Calculated properties

the reaction MoCp2Cl* → MoCp2* + Cl* on Mo(110) was studied in r²SCAN+rVV10//rev-vdW-DF2 (remark: the same calculation in rev-vdW-DF2 missed its lab check; an adsorbate's ring lies on the surface, and has nearly left its metal), where its intrinsic activation energy of the surface step, from the adsorbed reactant equals 0.18 eV.
Within RPBE//rev-vdW-DF2, Rh(acac)3* ⟶ Rh(CH3C(O)CHC(CH2)O)(acac)2* + H* over Rh(211) at a precoverage of 0.6 CH3 nm⁻² (1.78 nm² cell, acac: acetylacetonate) is found to have an intrinsic activation energy of the surface step, from the adsorbed reactant of 1.30 eV and a change in apparent activation energy relative to the clean surface, both measured from the gas phase of 0.04 eV.
Within RPBE//rev-vdW-DF2, the surface reaction CH3CH2I* → CH2CH2I* + H* over Ru(0001) at a chd coverage of 1.9 per nm² (1.59 nm² cell, chd: 1,3-cyclohexadiene) (remark: only an estimate, as no saddle converged; a reactant or product has no intact minimum; further bonds break past the saddle) is found to have an intrinsic activation energy of the surface step, from the adsorbed reactant of 1.30 eV.